Computed values

When Pm3̄m TmMg(110)/Fm3̄m Mg₂Sn(111) is calculated with r2SCAN+rVV10 (remark: this method failed a lab check: work of separation), the work of separation is 1.25 J m-2.
We ran r2SCAN+rVV10 on Fm3̄m ZrO₂(110)/Pnma BaI₂(100) and found that its work of separation is 0.39 J m-2, its shortest distance across the interface is 3.07 angstrom and its interface dipole potential is 0.19 eV.